{"formula": "(110)-oriented SrWN3 surface", "sg": "#14", "xc": "r²SCAN+rVV10", "surface energy [J/m2]": 1.07}
{"formula": "(10-2)-oriented CsAsTe2 surface", "sg": "#14", "xc": "r²SCAN+rVV10", "surface energy [J/m2]": 0.22}